Calculated properties

Within LAK on r²SCAN geometries, an O atom (bonded to 1 Ga and 2 Zn; to 2 Ga and 1 Zn without the defect; 3.55 Å from the defect) at interstitial H (charge -1; as a hydroxyl; nearest metals Zn at 2.3 Å, In at 2.6 Å, Zn at 2.9 Å, In at 2.9 Å and Ga at 2.9 Å) in low-density a-InGaZnO4 (ρ = 5.53 g/cm³) (remark: such values missed their lab check; a learned potential made the glass; metals trap two of the electrons, and in HSE06 such forms are almost never as stable as charge +1) is found to have a ¹⁷O quadrupole coupling C_Q (eQV_zz/h) of -4.21 MHz.